- fluorite calcium fluoride, Zn in an interstitial position: r2SCAN nearest-neighbour distance d<sub>NN</sub> of Zn (neighbour: F), charge +2 2.16 Å, nearest-neighbour distance d<sub>NN</sub> of Zn (neighbour: F), charge 0 2.48 Å, nearest-neighbour distance d<sub>NN</sub> of Zn (neighbour: F), charge -2 2.56 Å